Simulation summary

At the r²SCAN level, a neutral As antisite on the Ga site (site 1 of 2) in GaB6As (space group No. 5) (32-atom cell, from the pure elements) shows an energy of formation of -1.01 eV. According to PBEsol, the (11-20) Y2CoAgBi2 surface (space group No. 160) (9.3 Å film) has a nearest-neighbor distance averaged over all atoms of 2.696 Å, a slab thickness d between the centres of the outermost atoms of 7.748 Å and a min. internuclear distance of 2.534 Å.